{"formula": "Si(111):H (one H per top Si atom) after exchange of 7.8 H per nm² for F", "case": "one impact of a neutral 25 eV Ar atom, incident along the normal, on a line that passes 1.72 Å from F 1.6 Å above the top and 1.72 Å from Si at the top, slab at 0 K", "xc": "r²SCAN molecular dynamics", "remark": "one trajectory, not a mean", "distance of closest approach between the projectile and any F atom [Å]": 1.96, "distance of closest approach between the projectile and any Si atom [Å]": 1.61, "peak recoil kinetic energy of any single Si atom in the slab [eV]": 7.77, "peak recoil kinetic energy of any single F atom in the slab [eV]": 2.04}
{"formula": "reconstructed a-SiO2 surface with F", "case": "one impact of a neutral 25 eV Xe atom, incident along the normal, on a line that passes 0.56 Å from F 1.4 Å below the top and 0.92 Å from Si 2.3 Å below the top, slab at 0 K", "xc": "r²SCAN molecular dynamics", "remark": "one trajectory, not a mean; a learned potential made the glass", "distance of closest approach between the projectile and any F atom [Å]": 2.05, "distance of closest approach between the projectile and any O atom [Å]": 2.45, "distance of closest approach between the projectile and any Si atom [Å]": 2.12}